First-principles data

1. C DB with three Si nearest neighbours near the interface of SiO₂/4H-SiC, polar faces, 0.8 Å into the 4H-SiC from interface 2, the C face, (000-1), of 4H-SiC against SiO2, total charge 0, reaction: C• + H2 → C-H + H: r2SCAN (remark: one path at one site in one model; the H2 is bound to the site; the released atom ends up bonded, not free; the start is hardly a minimum; only H's modes are counted, with one too many at the saddle; the same calculation in HSE06 missed its lab check) zero-point correction to the forward barrier (with hydrogen) -0.066 eV, zero-point correction to the forward barrier (with deuterium) -0.047 eV, zero-point correction to the reverse barrier (with hydrogen) -0.205 eV, zero-point correction to the reverse barrier (with deuterium) -0.145 eV, zero-point correction to the reaction energy (with hydrogen) 0.139 eV, zero-point correction to the reaction energy (with deuterium) 0.098 eV
2. antipolar orthorhombic (Pbca) Hf0.5Zr0.5O2 with Y on 6.25% of the cation sites, Ti on 3.12% of the cation sites and compensating vacancies on 1.56% of the O sites, stress-free, one quasi-random Zr15Hf14Y2TiO63 cell: PBEsol (remark: not checked against measurements) shortest edge of the pseudocubic cell 5.032 Å, middle edge of the pseudocubic cell 5.062 Å, longest edge of the pseudocubic cell 5.241 Å